| Compound | Space group | Case | Functional | Remark | Result |
|---|---|---|---|---|---|
| CsO8Sb2Ta | C2/m | - | r²SCAN | doubtful | m_h* (harmonic average over directions) 2.551 m₀ |
| BrPoSb | P3m1 | - | TASK | - | m_h* (harmonic average over directions) 0.263 m₀ |
| Ba2SiO4 | P21/m | - | PBEsol | doubtful | m_h* (harmonic average over directions) 5.023 m₀ |
| TlAlPo2 | I4/mcm | - | r²SCAN | - | m_h* (harmonic average over directions) 0.496 m₀; 50th-percentile optical transition energy 3.376 eV |
| BiCaCs | P4/nmm | P = 3 GPa | LDA | doubtful | m_h* (harmonic average over directions) 2.231 m₀ |
| C2N2S2Se | Pnma | P = 1 GPa | r2SCAN+D3(BJ) | - | m_h* (harmonic average over directions) 1.941 m₀ |
| LiO8Ta3 | P21/c | - | optB88-vdW | doubtful | m_h* (harmonic average over directions) 2.180 m₀ |
| Ca3CdO4 | Pmmm | - | EV93 | doubtful | m_h* (harmonic average over directions) 1.141 m₀ |
| Cd2GaLiS4 | I-4 | (001) biaxial strain, ε_∥ = +4.5%, ε_⊥ = 0 | r²SCAN | - | m_h* (harmonic average over directions) 0.601 m₀; energy relative to the unstrained structure 30.24 meV/atom; average in-plane stress (tensile positive) 4.450 GPa |
| As2GeMg | I-42d | P = 2 GPa | PBEsol | - | m_h* (harmonic average over directions) 0.153 m₀ |
| NS | P21/c | - | rev-vdW-DF2 | doubtful | m_h* (harmonic average over directions) 2.206 m₀ |
| AlPGeS | P3m1 | on the lattice of AlPSiS | HLE16 | - | m_h* (harmonic average over directions) 0.845 m₀ |